r2SCAN+rVV10 predicts that the reaction Hf-O + H2 → Hf-H + H-O of one molecule with one Hf-O bond in amorphous HfO2 (at one 2.2 Å bond picked as typical, with the attacked Hf bonded to 8 O, and the leaving O to 3 Hf at angles of 103° and 144° to the bond, before the molecule comes) (remark: a learned potential made the glass) has an atoms-in-molecules (AIM) charge on the Hf undergoing attack of 2.68 e and a partial charge (Bader) on the leaving O of -1.30 e. r2SCAN+rVV10 predicts that the reaction Hf-O + NH3 → Hf-NH2 + H-O of one molecule with one Hf-O bond in a-HfSiO4 (at one 2.07 Å bond picked as typical, with the attacked Hf bonded to 6 O, and the leaving O to 1 Si and 2 Hf at angles of 100° and 141° to the bond, with the molecule beside it, before it reacts) (remark: a learned potential made the glass) has an atoms-in-molecules (AIM) charge on the Hf undergoing attack of 2.68 e, a partial charge (Bader) on the leaving O of -1.44 e, a Bader charge of the nitrogen from the molecule of -1.28 e and a Bader charge on the transferred H atom of 0.48 e.